{"formula": "non-crystalline In-Ga oxide of metal composition In:Ga = 1:5", "case": "Ga atom (neighbours O at 1.79, 1.83, 1.84 and 1.86 Å; nearest metal Ga at 2.71 Å; 2.2 Å from the defect) at an O vacancy (charge +2; the missing O was bonded to 1 In and 2 Ga; nearest metals Ga at 2.2 Å, Ga at 2.4 Å, Ga at 2.8 Å, Ga at 2.8 Å and In at 2.9 Å)", "xc": "r2SCAN", "remark": "not checked against measurements; a learned potential made the glass; without the cell's charged background, about 0.2 eV higher per unit of positive charge; with the core hole its sign may differ", "initial-state chemical shift of the Ga 1s binding energy from its mean in the defect-free film [eV]": 0.12, "defect-induced initial-state shift in the Ga 1s binding energy of the same atom [eV]": 0.61}
{"formula": "non-crystalline Ga-Zn oxide of metal composition Ga:Zn = 2:1", "case": "Ga atom (bonded to 4 O; 3.16 Å from the defect) at interstitial H (charge -1; as a hydroxyl; nearest metals Ga at 2.4 Å, Ga at 2.6 Å, Ga at 2.8 Å, Ga at 2.9 Å and Ga at 3.1 Å)", "xc": "r2SCAN", "remark": "not checked against measurements; a learned potential made the glass; metals trap two of the electrons; without the cell's charged background, about 0.2 eV higher per unit of positive charge; with the core hole its sign may differ", "initial-state chemical shift of the Ga 1s binding energy from its mean in the defect-free film [eV]": -0.22, "defect-induced initial-state shift in the Ga 1s binding energy of the same atom [eV]": -0.15}